Computed values

- rhombohedral AuCs2F in R-3m, No. 166: HSE calculated energy band gap 2.92 eV
- hexagonal Fe5W in P-62m, No. 189: LDA calculated energy band gap 0.00 eV
- Ba2PtAl2 in R-3m: HSE calculated energy band gap 0.00 eV
- trigonal AlIn2N2As in P3m1, No. 156: r²SCAN+SOC calculated energy band gap 0.00 eV
- Ba2CaO3 in C2/c, +1.2% shear strain between [001] and [010]: r²SCAN calculated energy band gap 3.72 eV
- hexagonal AlPtZr in P-62m, No. 189: HSE12s calculated energy band gap 0.00 eV
- Ti4FeNi in P4/mmm: r²SCAN calculated energy band gap 0.00 eV
- ZrGa2Al in I-4m2: HSE calculated energy band gap 0.00 eV